| Formula | Case | Method | Remark | Result |
|---|---|---|---|---|
| AbA BcB CaC AbA BcB CaC homostructure of 6 MoS$_{2}$ layers | sites lettered from the bottom, anions in capitals | rev-vdW-DF2 with spin-orbit coupling | not checked against measurements | layer 6 contribution to the VBM (layers counted from the bottom) 18 %; conduction band edge at a fraction 0.56 of the path from Γ to K with respect to the vacuum level above the slab -4.818 eV; fraction of the CBM probability density in layer 1 from the bottom 30 %; fraction of the CBM probability density in layer 2 from the bottom 40 %; fraction of the CBM probability density in layer 3 from the bottom 22 %; fraction of the CBM probability density in layer 4 from the bottom 7 % |
| a 6-layer stack of InSe in AbbA BccB CaaC AbbA BccB CaaC stacking | sites lettered from the bottom, anions in capitals | HSE06 on r²SCAN+rVV10 geometries | not checked against measurements | layer 6 contribution to the VBM (layers counted from the bottom) 6 %; E$_{CBM}$(Γ) − E$_{vac}$ (top side) -4.467 eV; fraction of the CBM probability density in layer 1 from the bottom 8 %; fraction of the CBM probability density in layer 2 from the bottom 16 %; fraction of the CBM probability density in layer 3 from the bottom 22 %; fraction of the CBM probability density in layer 4 from the bottom 23 % |